Calculations on cubic ScPt(110) on an orthorhombic As2O5(101) substrate with r²SCAN+rVV10 (remark: this method failed a lab check: work of separation) yield an ideal work of separation (W_sep) of 3.28 J/m2. With HSE06, we obtain for Ga substituting for Si at the TiSi(111)/Si(001) interface (1.12×10¹⁴ per cm²) (remark: an idealized interface; the same calculation in r2SCAN failed its lab check) an E(Si site, interior of Si) − E(main interface site) of 1.13 eV, a solute energy relative to the main interface site (Si site, third atomic layer on the Si side) of 0.42 eV, an energy with respect to the main interfacial site when replacing Si in the first atomic layer of silicon of 0.00 eV and an energy change on moving the impurity from the main interface site to the Si site in the bulk of TiSi of 0.77 eV. With r²SCAN+rVV10 with HSE06 band edges, we obtain for Cmc21 Rb2Se3(010) on I4/mmm Ca2ZnN2(001) a valence band offset E_v(Rb2Se3) − E_v(Ca2ZnN2) of -0.87 eV and a conduction band offset E_c(Rb2Se3) − E_c(Ca2ZnN2) of -0.92 eV. With r²SCAN with HSE06 band edges, we obtain for the TiC/3C-SiC(110) interface (remark: this method failed its lab check) a φ_Bn of 0.87 eV and a φ_Bp of 1.35 eV. With r2SCAN, we obtain for Nb6C5 on Ge(111) an interfacial energy of 0.94 J/m2. Calculations on tetragonal LaOBr(001) on a cubic TiC(100) substrate with r²SCAN+rVV10 (remark: this method missed its lab check) yield a zero-frequency relative permittivity of the film's bulk crystal in the out-of-plane direction of 11.1 and a bulk high-frequency dielectric constant of the film material along the film normal of 4.27. Calculations on AlAs0.5625Sb0.4375/InP on InP(001) with HSE06 + spin-orbit coupling yield a conduction band offset E_c(InP) − E_c(AlAs0.5625Sb0.4375) of -0.554 eV, a valence band offset E_v(AlAs0.5625Sb0.4375) − E_v(InP) of 0.386 eV, a computed band gap of AlAs0.5625Sb0.4375 of 1.553 eV and a computed band gap of InP of 1.384 eV. With a dielectric-dependent hybrid + spin-orbit coupling, we obtain for the LaAlxLu1−xO3 (x = 0.5)–KTaxSb1−xO3 (x = 0.5) heterointerface on a (001) GdScO3 substrate (remark: this method failed a lab check: barrier for electrons) a conduction band offset E_c(KTa0.5Sb0.5O3) − E_c(LaAl0.5Lu0.5O3) of -2.022 eV. Calculations on Pnma Sr3SiO(010) on I4/mcm Ba3SiO5(001) with r²SCAN+rVV10 yield an ideal work of separation (W_sep) of 2.39 J/m2, a shortest nearest-neighbour distance across the interface of 2.49 Å and a dipole-induced potential shift at the interface of 2.94 eV. With r2SCAN, we obtain for PtSi on Si(111), with segregated Ag an interfacial energy of 0.89 J/m2. Calculations on the InxGa1−xN (x = 0.125)–InxAl1−xN (x = 0.125) heterointerface on a (0001) GaN substrate with HSE06 + spin-orbit coupling yield a conduction band offset E_c(In0.125Al0.875N) − E_c(In0.125Ga0.875N) of 0.987 eV, a computed band gap of In0.125Ga0.875N of 2.746 eV and a computed band gap of In0.125Al0.875N of 4.338 eV. With r²SCAN+rVV10, we obtain for a film of cubic AlP(110) on tetragonal Si3Ge(112) [diamond structure (110)] (remark: not checked against measurements) a valence band offset E_v(AlP) − E_v(Si3Ge) of -1.31 eV and a conduction band offset E_c(AlP) − E_c(Si3Ge) of 0.12 eV.